Simulation summary

r²SCAN gives Y2SnF8 (yttrium tin fluoride) in C2/m, monoclinic an elastic constant (C11) of 94.6 GPa, an elastic constant (C12) of 66.5 GPa, an elastic constant (C13) of 56.4 GPa, an elastic constant (C22) of 182 GPa, an elastic constant (C23) of 78.7 GPa and an elastic constant (C33) of 139 GPa.
r²SCAN gives Sr2Ir3ZnGe4 (strontium iridium zinc germanide) in P-4m2, tetragonal an interband ε2 (3 eV) of 8.1 and an interband ε2 (5 eV) of 6.4.
r²SCAN predicts that Eu2Ir2O7 in Fd-3m has a magnetic moment of 1.17 μB per atom.
r²SCAN+U predicts that BaHo2CuO5 in Pnma has an electrons per atom (filled shells, Ba 5p) of 5.9, a band centre from the valence band top (filled shells, Ba 5p) of -10.95 eV, an electrons per atom (filled shells, Ho 5d) of 1.3, a band centre from the valence band top (filled shells, Ho 5d) of -2.71 eV, an electrons per atom (filled shells, Cu 3d) of 9.2 and a band centre from the valence band top (filled shells, Cu 3d) of -3.52 eV.
r²SCAN predicts that LiSr2C3H in P4/mbm, tetragonal has a r2SCAN gap without the coupling of 1.59 eV.
r²SCAN gives Eu2Mn5Al12 intermetallic in R-3m, rhombohedral a field gradient Vzz (Eu) of -4.35 ×10²¹ V/m², a field gradient's asymmetry (Eu) of 0.00, a quadrupole coupling size (Eu) of 94.9 MHz and a highest NQR line (Eu) of 28.5 MHz.
r²SCAN gives LiHgRhF6 (lithium mercury rhodium fluoride) in P-31c, trigonal a mean Bader basin volume (Li) of 2.9 Å³, a mean Bader basin volume (Hg) of 18.3 Å³, a mean Bader basin volume (Rh) of 11.9 Å³ and a mean Bader basin volume (F) of 13.7 Å³.
r²SCAN+rVV10 predicts that antiperovskite La3AlN in Pm-3m has a colour CIELAB (L*) of 79, a colour CIELAB (a*) of 7, a colour CIELAB (b*) of 1 and a colour CIELAB (C*) of 8.
r²SCAN gives Zn3MnSe4 (zinc manganese selenide) in I-42m, tetragonal a mean Bader basin volume (Zn) of 14.7 Å³, a mean Bader basin volume (Mn) of 15.3 Å³ and a mean Bader basin volume (Se) of 31.9 Å³.
r²SCAN+rVV10 predicts that C20H32CoN6O12 in P-1 has a magnetic moment of 0.04 μB per atom.
r²SCAN gives HoHg2 intermetallic in P6/mmm, hexagonal a resistivity times mean free path along worst axis of 16.6 ×10⁻¹⁶ Ω m² and a spin polarisation of current of 9 %.
HSE predicts that PbN2S2 in P2_12_12_1, orthorhombic has a computed band gap of 1.73 eV.
r²SCAN+rVV10 gives Pb2Bi2Se5 (lead bismuth selenide) in P-3m1, trigonal an electrons per atom (filled shells, Pb 6s) of 1.9, a band centre from the valence band top (filled shells, Pb 6s) of -7.37 eV, an electrons per atom (filled shells, Pb 6p) of 1.6, an electrons per atom (filled shells, Bi 6s) of 2.0, a band centre from the valence band top (filled shells, Bi 6s) of -10.48 eV and an electrons per atom (filled shells, Bi 6p) of 2.3.
r²SCAN predicts that ScZrFeIr in F-43m has an interband ε2 (0.5 eV) of 47, an interband ε2 (0.75 eV) of 43, an interband ε2 (1 eV) of 32, an interband ε2 (1.25 eV) of 23, an interband ε2 (1.5 eV) of 22 and an interband ε2 (2 eV) of 21.
r²SCAN gives Sr2Au7Bi intermetallic in P-4m2, tetragonal a resistivity times mean free path along worst axis of 32.7 ×10⁻¹⁶ Ω m².
r²SCAN gives LaCu9Al4 in I4/mcm an electrons per atom (filled shells, La 5d) of 2.3, a band centre from the Fermi level (filled shells, La 5d) of -2.25 eV, an electrons per atom (filled shells, La 4f) of 0.2, a band centre from the Fermi level (filled shells, La 4f) of -1.80 eV, an electrons per atom (filled shells, Cu 3d) of 9.7 and a band centre from the Fermi level (filled shells, Cu 3d) of -3.27 eV.